Computed values

Si(100)-p(2×2) (clean, buckled dimers), surface Si atom (bonded to 3 Si, and to C of the adsorbate; 0.4 Å below the adsorbate-free surface's top heavy atom) beside intact adsorbed CO2, coverage 0.85 per nm² by HSE06 ΔSCF on r2SCAN+rVV10 geometries → Si 2p3/2 BE (vs. E_vac of the adsorbate-free surface, one-point calibration to experiment) 104.44 eV, binding energy offset of the silicon 2p3/2 photoemission peak from the substrate's own peak 0.15 eV